sulvanite Cu3NbTe4 in P-43m; strained cells' levels (r2SCAN, without spin-orbit coupling); electron deformation potential: 1.9 eV
N3 Ta1 Zn2 in Cmc2_1; strained cells' levels (r2SCAN, without spin-orbit coupling); electron deformation potential: 1.1 eV
Be1 Cd1 Te2 in I-42d; strained cells' levels (r2SCAN, without spin-orbit coupling); electron deformation potential: 4.2 eV
kesterite Ag2ZnGeS4 in I-4, temperature: 900, bands: hse06, carriers: electrons, doping: 19; strained cells' levels (r2SCAN, without spin-orbit coupling); electron deformation potential: 5.5 eV
In1 N4 P1 Zn2 in Pmn2_1; strained cells' levels (r2SCAN, without spin-orbit coupling); electron deformation potential: 5.7 eV
As1 Se2 in C2; strained cells' levels (r2SCAN, without spin-orbit coupling); electron deformation potential: 1.2 eV
cristobalite-type BAsO4 in I-4; strained cells' levels (r2SCAN, without spin-orbit coupling); electron deformation potential: 1.5 eV
SrGa2S4 in Cccm; strained cells' levels (r2SCAN, without spin-orbit coupling); electron deformation potential: 0.8 eV
4H-ZnS; strained cells' levels (r2SCAN, without spin-orbit coupling); electron deformation potential: 6.6 eV
Cu1 O4 V1 in Imma; strained cells' levels (r2SCAN, without spin-orbit coupling); electron deformation potential: 3.7 eV
Ba5 O1 S4 in I4; strained cells' levels (r2SCAN, without spin-orbit coupling); electron deformation potential: 3.3 eV
Mg2 P4 Pb1 Si1 in I-4; strained cells' levels (r2SCAN, without spin-orbit coupling); electron deformation potential: 1.1 eV
Cu2 Ga2 Se1 Te3 in C2; strained cells' levels (r2SCAN, without spin-orbit coupling); electron deformation potential: 6.7 eV
B1 C4 Li1 N4 in P-43m; strained cells' levels (r2SCAN, without spin-orbit coupling); electron deformation potential: 1.3 eV
chalcopyrite BeSiAs2; strained cells' levels (r2SCAN, without spin-orbit coupling); electron deformation potential: 2.7 eV
Be2 S3 Zn1 in Fdd2; strained cells' levels (r2SCAN, without spin-orbit coupling); electron deformation potential: 2.5 eV
chalcopyrite LiGaTe2; strained cells' levels (r2SCAN, without spin-orbit coupling); electron deformation potential: 1.1 eV
O3-NaScO2 in R-3m, temperature: 300, bands: hse06, carriers: electrons, doping: 19; strained cells' levels (r2SCAN, without spin-orbit coupling); electron deformation potential: 2.2 eV
imiterite (Ag2HgS2) in P2_1/c; strained cells' levels (r2SCAN, without spin-orbit coupling); electron deformation potential: 4.5 eV
CdAlBiTe in R3m; strained cells' levels (r2SCAN, without spin-orbit coupling); electron deformation potential: 6.2 eV
Cu2Al2TeSe3 in C2; strained cells' levels (r2SCAN, without spin-orbit coupling); electron deformation potential: 4.7 eV
CdI2-type SiS2; strained cells' levels (r2SCAN, without spin-orbit coupling); electron deformation potential: 3.5 eV
beta-NaFeO2-type MgSiN2; strained cells' levels (r2SCAN, without spin-orbit coupling); electron deformation potential: 6.1 eV
SrV2O6 in Pnma; strained cells' levels (r2SCAN, without spin-orbit coupling); electron deformation potential: 0.7 eV